amorphous InGaZnO_x (In/Ga/Zn molar ratio 5/1/6), Zn atom (neighbours O at 1.91, 1.98, 1.98 and 2.34 Å; nearest metal Zn at 3.05 Å), pristine structure from quench run 2; HSE06 ΔSCF on r2SCAN geometries (remark: not checked against measurements; a learned potential made the glass); Zn 2p binding energy relative to the average for zinc in the defect-free film: 0.38 eV
amorphous InGaZnO_x (In/Ga/Zn molar ratio 1/3/2), Zn atom (neighbours O at 1.91, 1.92 and 2.02 Å; H at 1.87 Å; nearest metal Ga at 2.96 Å; 1.87 Å from the defect) at interstitial H (charge -1; as H on metal; nearest metals Zn at 1.9 Å, In at 1.9 Å, Ga at 2.6 Å, In at 2.8 Å and Zn at 2.8 Å); LAK ΔSCF on r2SCAN geometries (remark: not checked against measurements; a learned potential made the glass; usually not the lowest form at this charge; includes a lasting rearrangement of the glass; without the cell's charged background, about 0.2 eV higher per unit of positive charge); Zn 2p binding energy relative to the average for zinc in the defect-free film: 0.09 eV
amorphous InGaZnO4 generated with a cooling rate of 3 K/ps, Zn atom (neighbours O at 2.00, 2.03, 2.05 and 2.23 Å; H at 1.79 Å; nearest metal In at 2.93 Å; 1.79 Å from the defect) at interstitial H (charge -1; as H on metal; nearest metals Zn at 1.8 Å, In at 1.9 Å, Zn at 2.5 Å, In at 3.4 Å and Zn at 3.5 Å); HSE06 ΔSCF on r2SCAN geometries (remark: not checked against measurements; a learned potential made the glass; usually not the lowest form at this charge; includes a lasting rearrangement of the glass; without the cell's charged background, about 0.2 eV higher per unit of positive charge); Zn 2p binding energy relative to the average for zinc in the defect-free film: 0.11 eV
amorphous oxide of Ga and Zn in the atomic ratio 1:1, Zn atom (with a share of the trapped electrons; neighbours O at 1.93, 1.97 and 2.10 Å; nearest metal Zn at 2.44 Å; 2.42 Å from the defect) at interstitial H (charge -1; as a hydroxyl; nearest metals Ga at 2.4 Å, Zn at 2.4 Å, Zn at 2.7 Å, Zn at 3.1 Å and Zn at 3.2 Å); HSE06 ΔSCF on r2SCAN geometries (remark: not checked against measurements; a learned potential made the glass; metals trap two of the electrons, and in HSE06 such forms are almost never as stable as charge +1; includes a lasting rearrangement of the glass; without the cell's charged background, about 0.2 eV higher per unit of positive charge); Zn 2p binding energy relative to the average for zinc in the defect-free film: 0.33 eV
amorphous InGaZnO_x (In/Ga/Zn molar ratio 5/1/3), Zn atom (with a share of the trapped electrons; neighbours O at 1.97, 2.02 and 2.04 Å; nearest metal Zn at 2.51 Å; 1.67 Å from the defect) at an O vacancy (charge 0; the missing O was bonded to 2 In and 2 Zn; nearest metals Zn at 1.7 Å, Zn at 1.8 Å, In at 2.4 Å, In at 2.7 Å and Zn at 2.7 Å); HSE06 ΔSCF on r2SCAN geometries (remark: not checked against measurements; a learned potential made the glass); Zn 2p binding energy relative to the average for zinc in the defect-free film: -0.01 eV
amorphous In-Ga-Zn oxide (In:Ga:Zn = 4:1:1), Zn atom (neighbours O at 1.89, 1.94, 1.97 and 2.03 Å; nearest metal Zn at 2.88 Å), defect-free, quenched sample 2; HSE06 ΔSCF on r2SCAN geometries (remark: not checked against measurements; a learned potential made the glass); Zn 2p binding energy relative to the average for zinc in the defect-free film: -0.36 eV
amorphous oxide of In and Zn in the atomic ratio 1:3, Zn atom (neighbours O at 1.96, 1.96 and 2.08 Å; H at 1.67 Å; nearest metal Zn at 2.76 Å; 1.67 Å from the defect) at an O vacancy holding two H (charge +2; as one H on metal and a hydroxyl; the missing O was bonded to 1 In and 3 Zn; nearest metals Zn at 2.0 Å, Zn at 2.3 Å, Zn at 2.4 Å, In at 2.4 Å and Zn at 3.2 Å); HSE06 ΔSCF on r2SCAN geometries (remark: not checked against measurements; a learned potential made the glass; without the cell's charged background, about 0.2 eV higher per unit of positive charge); Zn 2p binding energy relative to the average for zinc in the defect-free film: 0.46 eV
wurtzite ZnO (space group P63mc), S on O's site next to a vacancy of O, charge 0, atom: Zn with 2 O at 2.00 Å, 1 S at 2.27 Å and 2 Zn at 2.63 to 2.64 Å, 1.6 Å from the defect; r2SCAN ΔSCF (remark: such values missed their lab check, which had only other elements); Zn 2p core-level shift (CLS) referenced to the ideal bulk crystal: 0.55 eV; Zn 2p BE shift due to initial-state effects, relative to the perfect lattice: 1.50 eV; final-state relaxation contribution to the Zn 2p BE shift from the perfect-lattice value: -0.95 eV
amorphous HfO2 on amorphous In3GaZn2O8, Zn atom (bonded to 3 O at 1.90 to 1.92 Å; 2.4 Å into the amorphous In3GaZn2O8 from the interface) in a stack; HSE06 ΔSCF (remark: atoms' shifts narrowly missed their lab check; one small model of the interface); ΔBE(Zn 2p) vs. the amorphous In3GaZn2O8 interior mean: 0.78 eV
amorphous oxide of In and Zn in the atomic ratio 5:1, Zn atom (neighbours O at 1.84, 1.88 and 1.97 Å; nearest metal In at 3.20 Å; 3.71 Å from the defect) at interstitial H (charge +1; as a hydroxyl; nearest metals In at 2.4 Å, In at 2.5 Å, In at 2.6 Å, In at 2.8 Å and In at 3.3 Å); HSE06 ΔSCF on r2SCAN geometries (remark: not checked against measurements; a learned potential made the glass; without the cell's charged background, about 0.2 eV higher per unit of positive charge); Zn 2p binding energy relative to the average for zinc in the defect-free film: 0.34 eV
amorphous InGaZnO_x (In/Ga/Zn molar ratio 3/1/1), Zn atom (neighbours O at 1.94, 2.00 and 2.00 Å; H at 1.93 Å; nearest metal In at 3.09 Å; 1.93 Å from the defect) at an O vacancy holding one H (charge +1; as H on metal; the missing O was bonded to 2 In and 2 Zn; nearest metals Zn at 2.0 Å, In at 2.1 Å, In at 2.4 Å, Zn at 2.6 Å and Zn at 3.1 Å); HSE06 ΔSCF on r2SCAN geometries (remark: not checked against measurements; a learned potential made the glass; without the cell's charged background, about 0.2 eV higher per unit of positive charge); Zn 2p binding energy relative to the average for zinc in the defect-free film: 0.27 eV
amorphous oxide of Ga and Zn in the atomic ratio 1:5, Zn atom (with a share of the trapped electrons; neighbours O at 1.95, 2.09 and 2.10 Å; nearest metal Zn at 2.46 Å; 3.05 Å from the defect) at interstitial H (charge -1; as a hydroxyl; nearest metals Zn at 2.5 Å, Zn at 2.6 Å, Zn at 2.7 Å, Zn at 3.0 Å and Zn at 3.0 Å); r2SCAN ΔSCF (remark: not checked against measurements; a learned potential made the glass; it may ionize in a larger cell; metals trap two of the electrons, and in HSE06 such forms are almost never as stable as charge +1; without the cell's charged background, about 0.2 eV higher per unit of positive charge); Zn 2p binding energy relative to the average for zinc in the defect-free film: -0.86 eV
amorphous In3GaZn2O8 capped with amorphous Al2O3, Zn atom (bonded to 3 O at 1.86 to 2.05 Å; 2.5 Å from the defect's centre; 1.9 Å into the amorphous In3GaZn2O8 from the interface) at an O vacancy with added F (charge +1; 2.6 Å into the amorphous In3GaZn2O8 from the interface) in a stack; PBEsol ΔSCF on HSE06 geometries (remark: atoms' shifts narrowly missed their lab check; one small model of the interface); Zn 2p binding energy shift with respect to the same atom without the defect: 0.62 eV; initial-state part of the defect-induced Zn 2p BE shift (same atom, with vs. without the defect): 0.69 eV; core-hole screening contribution to the Zn 2p shift with respect to the same atom in the absence of the defect: -0.07 eV
amorphous HfO2 on amorphous InGa3Zn2O8, Zn atom (bonded to 4 O at 1.90 to 2.02 Å; 6.2 Å into the amorphous InGa3Zn2O8 from the interface) in a stack; PBEsol ΔSCF on HSE06 geometries (remark: atoms' shifts narrowly missed their lab check; one small model of the interface); ΔBE(Zn 2p) vs. the amorphous InGa3Zn2O8 interior mean: -0.39 eV; initial-state shift ΔEB of the Zn 2p level relative to its mean in the interior of the amorphous InGa3Zn2O8: -0.35 eV; final-state (relaxation) component of the Zn 2p chemical shift referenced to the mean peak position inside the amorphous InGa3Zn2O8: -0.04 eV
amorphous In-Ga-Zn oxide (In:Ga:Zn = 2:2:1), Zn atom (neighbours O at 1.91, 1.95, 1.96 and 2.07 Å; nearest metal Zn at 2.96 Å), defect-free, quenched sample 8; LAK ΔSCF on r2SCAN geometries (remark: not checked against measurements; a learned potential made the glass); Zn 2p binding energy relative to the average for zinc in the defect-free film: 0.09 eV
amorphous InGaZnO_x (In/Ga/Zn molar ratio 1/1/4), Zn atom (neighbours O at 1.85, 1.89 and 1.92 Å; nearest metal Zn at 2.77 Å; 2.44 Å from the defect) at an O vacancy (charge +2; the missing O was bonded to 1 In and 3 Zn; nearest metals Zn at 2.4 Å, Zn at 2.4 Å, Zn at 2.4 Å, In at 2.6 Å and Zn at 3.1 Å); HSE06 ΔSCF on r2SCAN geometries (remark: not checked against measurements; a learned potential made the glass; includes a lasting rearrangement of the glass; without the cell's charged background, about 0.2 eV higher per unit of positive charge); Zn 2p binding energy relative to the average for zinc in the defect-free film: 0.73 eV